Simulation summary

DFT (PBEsol) gives K₃ScF₆ (potassium scandium fluoride) (space group C2/m) an electron effective mass of 0.59 electron masses.